First-principles data

[PBEsol] MoGeSi (P21/m), +3% [100] uniaxial strain, lateral dimensions fixed: density of states within about 0.4 eV of the Fermi level = 0.154 states/eV per atom
[PBE] delta3-molybdenum mononitride, +1% axial strain in the [0001] direction: density of states within about 0.4 eV of the Fermi level = 0.421 states/eV per atom, uniaxial stress, positive in tension = 5.934 GPa
[r2SCAN] ZnBi (Pbca), +1.5% equibiaxial strain in (001): density of states within about 0.4 eV of the Fermi level = 0.099 states/eV per atom
[GFN1-xTB (tight binding)] NbMo3S8 (Pmm2) (remark: doubtful: it relaxed to a cell whose proportions differ from the given one's by over 8%): density of states within about 0.4 eV of the Fermi level = 0.314 states/eV per atom
[PBE] WTiO4 (P2/c) (remark: doubtful: the average over energy may be far from the value at the Fermi level itself, and can even change the other way): density of states within about 0.4 eV of the Fermi level = 0.348 states/eV per atom
[PBE] Cr3O (P-31c), +1.2% uniaxial strain along [0001]: density of states within about 0.4 eV of the Fermi level = 1.141 states/eV per atom
[LDA (VWN)] Sn5Si6 (C2/c), at p = 8 GPa: density of states within about 0.4 eV of the Fermi level = 0.437 states/eV per atom
[PBE+SOC] ZrCo6Ge6 (P6/mmm), +1.6% equibiaxial strain in (11-20): density of states within about 0.4 eV of the Fermi level = 0.727 states/eV per atom
[r2SCAN] Hf3CN2 (C2/m): density of states within about 0.4 eV of the Fermi level = 0.234 states/eV per atom
[vdW-DF2] TaNb2WO8 (P-1), -1% axial strain in the [010] direction: density of states within about 0.4 eV of the Fermi level = 0.436 states/eV per atom
[AM05] TaMo3 (I4/mmm): density of states within about 0.4 eV of the Fermi level = 0.500 states/eV per atom
[vdW-DF-cx] WMoS2Te2 (Pm): density of states within about 0.4 eV of the Fermi level = 0.324 states/eV per atom
[LDA] Mn2Fe3Ni7 (Fmmm), +1% equibiaxial strain in (001): density of states within about 0.4 eV of the Fermi level = 1.253 states/eV per atom, spin polarisation near the Fermi level = -1.56 %, largest spin moment on one atom = 2.513 μB
[r²SCAN+rVV10] WMo7Ir5Pt3 (Pm), +1% axial strain in the [001] direction: density of states within about 0.4 eV of the Fermi level = 0.563 states/eV per atom, energy relative to the unstrained cell = 2.041 meV/atom, uniaxial stress, positive in tension = 4.459 GPa
[r2SCAN] Li4NiF7 (F-43m) (remark: doubtful): density of states within about 0.4 eV of the Fermi level = 0.399 states/eV per atom, spin polarisation near the Fermi level = -30.52 %
[PBEsol] Ti8Si5Ge3 (Pm), +3% axial strain in the [010] direction: density of states within about 0.4 eV of the Fermi level = 0.696 states/eV per atom, energy relative to the unstrained cell = 4.522 meV/atom, uniaxial stress, positive in tension = 3.144 GPa